With PBE+U, we obtain for LiLa<sub>4</sub>VO<sub>8</sub> (Cmmm, #65) a net moment of 0.00 μB/atom.

Calculations on Na<sub>5</sub>Mn<sub>2</sub>Ni<sub>5</sub>O<sub>12</sub> (C2, #5) with PBE+U yield a net moment of 0.62 μB/atom.

With rSCAN, we obtain for Cr<sub>2</sub>AlAs (P2<sub>1</sub>, #4) (-1.5% biaxial strain in the (100) plane) (remark: doubtful) a net moment of 0.07 μB/atom.

Calculations on CaTiCo<sub>10</sub> (P6/mmm, #191) (-1.5% biaxial strain in the (0001) plane) with DFT-PBEsol (remark: doubtful) yield a net moment of 1.14 μB/atom.

Calculations on rhombohedral LiNiO<sub>2</sub> (-0.8% biaxial strain in the (0001) plane) with DFT-PBEsol yield a net moment of 0.25 μB/atom.

With DFT-HSE06, we obtain for Cr<sub>2</sub>PBr<sub>2</sub>I (Pmm2, #25) a net moment of 1.00 μB/atom.

Calculations on MnAg (Pm-3m, #221) (on the lattice of CdAg) with DFT-PBE yield a net moment of 2.12 μB/atom.

With AM05, we obtain for Bi<sub>2</sub>FeAlO<sub>6</sub> (C2/m, #12) (at 4 GPa) (remark: doubtful) a net moment of 0.25 μB/atom.

Calculations on Gd<sub>2</sub>GeSi (Amm2, #38) with DFT-PBE yield a net moment of 3.63 μB/atom.

Calculations on Cu<sub>2</sub>CrSnS<sub>4</sub> (I-42m, #121) with DFT-PBEsol yield a net moment of 0.26 μB/atom.

Calculations on La2FeSiO6 (P-1) with HSEsol (remark: not the ground state) yield a net moment of 0.40 μB/atom.

Calculations on Nb<sub>2</sub>WVO<sub>8</sub> (Cmm2, #35) (-1.5% biaxial strain in the (001) plane) with HSEsol yield a net moment of 0.24 μB/atom.